DFT results

At the r²SCAN level, Cu3MoO3 (space group Amm2) shows a calculated bandgap of 0.0 eV. According to r²SCAN+rVV10, Ga3CrTe6 (space group P21/m) has a calculated bandgap of 0.0 eV. According to HSE, SiAs9 (space group C2/m) has a calculated bandgap of 2.0 eV. At the HSE level, CsZr3F13 (space group P63mc) shows a calculated bandgap of 8.0 eV. At the r²SCAN+U level, Cs4Na2Cu4CoAlF24 (space group P1) shows a calculated bandgap of 1.4 eV. When Nb2Be17 (rhombohedral, R-3m) is measured, the band gap is 0 eV (a metal, no gap). At the r²SCAN level, Nb2Be17 (space group I4/mcm) shows a calculated bandgap of 0.0 eV. At the r²SCAN+rVV10 level, Y2Co2Se5 (space group P42/nmc) shows a calculated bandgap of 0.4 eV. According to r²SCAN+rVV10, KNO (space group Imm2) has a calculated bandgap of 0.4 eV. According to r²SCANh, Ti2P4TeSe11 (space group P1) has a calculated bandgap of 1.8 eV. According to r²SCAN, L12 NbRh3 has a calculated bandgap of 0.0 eV. According to r²SCANh, Sr3Zr2O7 (space group I4/mmm) has a calculated bandgap of 4.6 eV. According to r²SCAN+U+rVV10, GeW2O7 (space group P-1) has a calculated bandgap of 0.0 eV. At the HSE06 with spin-orbit coupling level, TiGeO3 (space group R-3) shows a calculated bandgap of 1.8 eV. At the an optimally tuned hybrid with spin-orbit coupling level, BaYAuTe3 (space group Cmcm) shows a calculated bandgap of 1.2 eV. According to r²SCAN, In2IrO6 (space group P42/mnm) has a calculated bandgap of 0.1 eV. According to r²SCAN+U, Li3Fe2O5 (space group P-1) has a calculated bandgap of 0.8 eV. According to r²SCANh, MnGaAlTe3Se (space group Pmn21) has a calculated bandgap of 1.4 eV. At the HSE level, KScIn2F6 (space group Fm-3m) shows a calculated bandgap of 4.8 eV. According to r²SCAN+rVV10, Sc2SiTe5 (space group C2/m) has a calculated bandgap of 0.3 eV. According to HSE, zinc metasilicate (space group R-3) has a calculated bandgap of 4.9 eV. At the r²SCAN level, HfMoRu (space group P4mm) shows a calculated bandgap of 0.0 eV. According to r²SCAN+rVV10, Bi4Se5 (space group P-3m1) has a calculated bandgap of 0.0 eV. According to r²SCAN, lithium sulfide (space group P-3m1) has a calculated bandgap of 4.4 eV. According to r²SCAN+rVV10, Cr2RuS5 (space group P-1) has a calculated bandgap of 0.0 eV. According to r²SCAN, CsFeSiO4 (space group Imm2) has a calculated bandgap of 2.9 eV. According to r²SCAN+rVV10, B1 yttrium antimonide has a calculated bandgap of 0.0 eV. According to HSE, Rb7Li5Cd3Mn2Fe2Se14 (space group C2) has a calculated bandgap of 2.4 eV. At the HSE level, LiCoSi (space group Pnma) shows a calculated bandgap of 0.0 eV. In experiments on PbSnS3 (Pnma), the band gap is 1.05 eV (orthorhombic). According to GW (G0W0@r²SCAN), PbSnS3 (space group Pnma) (start: r²SCAN) has a calculated bandgap of 1.8 eV. According to r²SCAN, V6Mo3C8 (space group P63/mcm) has a calculated bandgap of 0.0 eV. At the HSE level, La4CuTi2O11 (space group P4/mmm) shows a calculated bandgap of 2.3 eV. At the r²SCAN level, PtHfIrO6 (space group P312) shows a calculated bandgap of 0.0 eV.